Simulation summary

We ran LAK on r2SCAN geometries on an O atom (bonded to 2 In and 1 Zn; 2.55 Å from the defect) at an O vacancy (charge 0; the missing O was bonded to 1 Ga and 3 Zn; nearest metals Zn at 1.6 Å, Ga at 1.7 Å, Zn at 2.3 Å, Zn at 2.5 Å and In at 3.2 Å) in amorphous 3:2:1 indium-gallium-zinc oxide (remark: such values missed their lab check; a learned potential made the glass) and found that its ¹⁷O NMR quadrupolar coupling parameter C_Q is 4.99 MHz.
We ran LAK on r2SCAN geometries on an O atom (bonded to 2 Ga and 1 Zn; 2.99 Å from the defect) at an O vacancy holding one H (charge +1; as H on metal; the missing O was bonded to 1 Ga and 3 Zn; nearest metals Ga at 1.8 Å, Zn at 2.3 Å, Zn at 2.4 Å, Zn at 2.5 Å and Zn at 3.6 Å) in amorphous Ga-Zn oxide (Ga:Zn = 1:2) (remark: such values missed their lab check; a learned potential made the glass) and found that its ¹⁷O NMR quadrupolar coupling parameter C_Q is 5.49 MHz.
We ran LAK on r2SCAN geometries on an O atom (of a hydroxyl; neighbours In at 2.29 Å (which has 6 O), In at 2.40 Å (6 O), In at 2.44 Å (6 O); H at 0.981 Å; 0.98 Å from the defect) at interstitial H (charge +1; as a hydroxyl; nearest metals In at 2.5 Å, In at 2.7 Å, In at 2.9 Å, In at 3.2 Å and In at 3.3 Å) in amorphous In-Ga-O with In:Ga = 3:1 (remark: such values missed their lab check; a learned potential made the glass) and found that its ¹⁷O NMR quadrupolar coupling parameter C_Q is -5.81 MHz and its η (EFG) is 0.47.
We ran LAK on r2SCAN geometries on an O atom (bonded to 1 In and 2 Ga at 1.84 to 2.41 Å) in amorphous 1:2:1 indium-gallium-zinc oxide (no defects, quench #5) (remark: such values missed their lab check; a learned potential made the glass) and found that its ¹⁷O NMR quadrupolar coupling parameter C_Q is 5.19 MHz.
When an O atom (bonded to 1 In and 3 Zn; 2.91 Å from the defect) at interstitial H (charge -1; as H on metal; nearest metals Zn at 1.7 Å, Zn at 1.7 Å, In at 3.2 Å, In at 3.2 Å and Zn at 3.5 Å) in amorphous In-Ga-Zn oxide (In:Ga:Zn = 2:1:2) is calculated with r2SCAN meta-GGA (remark: such values missed their lab check; a learned potential made the glass; usually not the lowest form at this charge), the ¹⁷O NMR quadrupolar coupling parameter C_Q is -2.85 MHz and the η (EFG) is 0.52.
We ran r2SCAN meta-GGA on an O atom (bonded to 2 In and 1 Ga; 3.37 Å from the defect) at an O vacancy holding one H (charge -1; as H on metal; the missing O was bonded to 2 In and 2 Ga; nearest metals In at 1.8 Å, Ga at 2.0 Å, In at 2.1 Å, Ga at 2.5 Å and Ga at 3.7 Å) in amorphous In-Ga-O with In:Ga = 1:2 (remark: such values missed their lab check; a learned potential made the glass; metals trap two of the electrons, and in HSE06 such forms are almost never as stable as charge +1) and found that its ¹⁷O NMR quadrupolar coupling parameter C_Q is 4.42 MHz and its η (EFG) is 0.26.
We ran HSE06 on r2SCAN geometries on an O atom (neighbours Zn at 1.89 Å (which has 4 O), In at 2.06 Å (5 O), In at 2.16 Å (4 O), In at 2.45 Å (6 O); 2.31 Å from the defect) at an O vacancy holding one H (charge +1; as H on metal; the missing O was bonded to 3 In; nearest metals In at 2.1 Å, In at 2.3 Å, In at 2.4 Å, Zn at 3.1 Å and In at 3.8 Å) in amorphous In-Zn-O with In:Zn = 5:1 (remark: such values missed their lab check; a learned potential made the glass) and found that its ¹⁷O NMR quadrupolar coupling parameter C_Q is -1.65 MHz and its η (EFG) is 0.62.
When an O atom (bonded to 1 Ga and 2 Zn; 3.85 Å from the defect) at an O vacancy (charge 0; the missing O was bonded to 2 Ga and 1 Zn; nearest metals Ga at 1.4 Å, Zn at 1.9 Å, Ga at 2.0 Å, Ga at 3.3 Å and Ga at 3.4 Å) in amorphous Ga-Zn oxide (Ga:Zn = 1:1) is calculated with r2SCAN meta-GGA (remark: such values missed their lab check; a learned potential made the glass), the ¹⁷O NMR quadrupolar coupling parameter C_Q is 4.98 MHz and the η (EFG) is 0.36.
We ran LAK on r2SCAN geometries on an O atom (bonded to 3 Ga; 3.14 Å from the defect) at an O vacancy (charge 0; the missing O was bonded to 2 Ga and 1 Zn; nearest metals Ga at 1.4 Å, Ga at 1.7 Å, Zn at 2.1 Å, Ga at 3.5 Å and Ga at 3.8 Å) in amorphous Ga-Zn oxide (Ga:Zn = 2:1) (remark: such values missed their lab check; a learned potential made the glass) and found that its ¹⁷O NMR quadrupolar coupling parameter C_Q is 4.58 MHz.
When an O atom (bonded to 3 In and 1 Zn; 3.21 Å from the defect) at an O vacancy (charge +2; the missing O was bonded to 1 In and 3 Zn; nearest metals Zn at 2.2 Å, In at 2.3 Å, Zn at 2.3 Å, Zn at 2.9 Å and Zn at 3.7 Å) in amorphous In-Ga-Zn oxide (In:Ga:Zn = 5:1:6) is calculated with LAK on r2SCAN geometries (remark: such values missed their lab check; a learned potential made the glass; includes a lasting rearrangement of the glass), the ¹⁷O NMR quadrupolar coupling parameter C_Q is -1.20 MHz.
We ran r2SCAN meta-GGA on an O atom (bonded to 1 In and 2 Zn; 2.71 Å from the defect) at an O vacancy (charge +2; the missing O was bonded to 1 Ga and 3 Zn; nearest metals Zn at 1.7 Å, Zn at 2.4 Å, Ga at 2.4 Å, Zn at 3.0 Å and Ga at 3.3 Å) in amorphous 1:1:2 indium-gallium-zinc oxide (remark: such values missed their lab check; a learned potential made the glass; includes a lasting rearrangement of the glass) and found that its ¹⁷O NMR quadrupolar coupling parameter C_Q is 3.76 MHz and its η (EFG) is 0.55.
We ran r2SCAN meta-GGA on an O atom (of a hydroxyl; neighbours Zn at 1.97 Å (which has 4 O), Zn at 2.01 Å (4 O), Zn at 2.02 Å (4 O); H at 1.032 Å; 1.03 Å from the defect) at interstitial H (charge +1; as a hydroxyl; nearest metals Zn at 2.3 Å, Zn at 2.3 Å, Zn at 2.6 Å, Zn at 2.6 Å and Zn at 2.7 Å) in amorphous In-Zn oxide (In:Zn = 1:5) (remark: such values missed their lab check; a learned potential made the glass) and found that its ¹⁷O NMR quadrupolar coupling parameter C_Q is 3.31 MHz and its η (EFG) is 0.69.
When an O atom (bonded to 1 In and 2 Ga; 2.91 Å from the defect) at interstitial H (charge +1; as a hydroxyl; nearest metals Ga at 2.4 Å, Ga at 2.5 Å, Ga at 3.2 Å, Ga at 3.2 Å and In at 3.5 Å) in amorphous 2:3:1 indium-gallium-zinc oxide is calculated with r2SCAN meta-GGA (remark: such values missed their lab check; a learned potential made the glass; includes a lasting rearrangement of the glass; the sign means little, as η is near 1), the ¹⁷O NMR quadrupolar coupling parameter C_Q is 3.22 MHz and the η (EFG) is 0.95.
We ran HSE06 on r2SCAN geometries on an O atom (bonded to 1 In, 2 Ga and 1 Zn; 2.58 Å from the defect) at interstitial H (charge +1; as a hydroxyl; nearest metals Zn at 2.4 Å, Ga at 2.4 Å, Zn at 2.6 Å, In at 2.7 Å and Ga at 2.8 Å) in amorphous 1:1:4 indium-gallium-zinc oxide (remark: such values missed their lab check; a learned potential made the glass; includes a lasting rearrangement of the glass) and found that its ¹⁷O NMR quadrupolar coupling parameter C_Q is -2.40 MHz.
We ran HSE06 on r2SCAN geometries on an O atom (bonded to 3 In and 1 Ga; 3.34 Å from the defect) at an O vacancy holding one H (charge +1; as H on metal; the missing O was bonded to 3 In and 1 Ga; nearest metals In at 2.0 Å, In at 2.1 Å, Ga at 2.4 Å, In at 2.6 Å and In at 3.8 Å) in amorphous In-Ga oxide (In:Ga = 1:1) (remark: such values missed their lab check; a learned potential made the glass; the sign means little, as η is near 1) and found that its ¹⁷O NMR quadrupolar coupling parameter C_Q is 2.67 MHz.
When an O atom (bonded to 4 In at 2.17 to 2.46 Å) in In2O3 with an amorphous structure (no defects, quench #7) is calculated with r2SCAN with semicore states (remark: such values missed their lab check; a learned potential made the glass), the ¹⁷O NMR quadrupolar coupling parameter C_Q is 3.44 MHz.
We ran r2SCAN with semicore states on an O atom (bonded to 2 In and 1 Ga at 1.91 to 2.14 Å) in amorphous In-Ga-O with In:Ga = 2:1 (no defects, quench #7) (remark: such values missed their lab check; a learned potential made the glass) and found that its ¹⁷O NMR quadrupolar coupling parameter C_Q is 4.86 MHz.
When an O atom (bonded to 3 In and 1 Zn at 2.04 to 2.28 Å) (the lower in coupling of 2 such) in amorphous In-Zn-O with In:Zn = 2:1 (no defects, quench #7) is calculated with LAK on r2SCAN geometries (remark: such values missed their lab check; a learned potential made the glass), the ¹⁷O NMR quadrupolar coupling parameter C_Q is -1.17 MHz.
When an O atom (bonded to 2 Ga and 1 Zn at 1.85 to 1.86 Å) in amorphous In-Ga-Zn oxide (In:Ga:Zn = 4:1:1) (defect-free, quenched sample 7) is calculated with r2SCAN with semicore states (remark: such values missed their lab check; a learned potential made the glass), the ¹⁷O NMR quadrupolar coupling parameter C_Q is 4.91 MHz.
We ran LAK on r2SCAN geometries on an O atom (bonded to 4 In at 2.15 to 2.27 Å) in amorphous 3:1:1 indium-gallium-zinc oxide (no defects, quench #6) (remark: such values missed their lab check; a learned potential made the glass) and found that its ¹⁷O NMR quadrupolar coupling parameter C_Q is -1.10 MHz.
When an O atom (bonded to 1 Ga and 2 Zn; 2.56 Å from the defect) at an O vacancy holding one H (charge -1; as H on metal; the missing O was bonded to 2 Ga and 1 Zn; nearest metals Ga at 1.7 Å, Zn at 1.9 Å, Ga at 2.5 Å, Zn at 3.2 Å and Ga at 3.3 Å) in amorphous 1:3:6 indium-gallium-zinc oxide is calculated with LAK on r2SCAN geometries (remark: such values missed their lab check; a learned potential made the glass; it may ionize in a larger cell; metals trap two of the electrons, and in HSE06 such forms are almost never as stable as charge +1; the sign means little, as η is near 1), the ¹⁷O NMR quadrupolar coupling parameter C_Q is -2.95 MHz.
We ran r2SCAN meta-GGA on an O atom (of a hydroxyl; neighbours In at 2.16 Å (which has 6 O), In at 2.20 Å (6 O), In at 2.36 Å (6 O); H at 0.975 Å; 0.98 Å from the defect) at interstitial H (charge +1; as a hydroxyl; nearest metals In at 2.5 Å, Zn at 2.6 Å, In at 2.6 Å, Zn at 2.7 Å and Zn at 2.8 Å) in amorphous 2:1:3 indium-gallium-zinc oxide (remark: such values missed their lab check; a learned potential made the glass) and found that its ¹⁷O NMR quadrupolar coupling parameter C_Q is -6.01 MHz and its η (EFG) is 0.64.
We ran LAK on r2SCAN geometries on an O atom (bonded to 1 In and 3 Zn at 1.98 to 2.07 Å) in amorphous In-Zn-O with In:Zn = 1:3 (no defects, quench #5) (remark: such values missed their lab check; a learned potential made the glass) and found that its ¹⁷O NMR quadrupolar coupling parameter C_Q is 3.52 MHz.
When an O atom (bonded to 1 Ga and 2 Zn; 3.93 Å from the defect) at interstitial H (charge +1; as a hydroxyl; nearest metals Zn at 2.4 Å, Zn at 2.5 Å, Zn at 2.6 Å, Zn at 2.6 Å and Ga at 2.8 Å) in amorphous Ga-Zn-O with Ga:Zn = 1:5 is calculated with HSE06 on r2SCAN geometries (remark: such values missed their lab check; a learned potential made the glass), the ¹⁷O NMR quadrupolar coupling parameter C_Q is -4.13 MHz.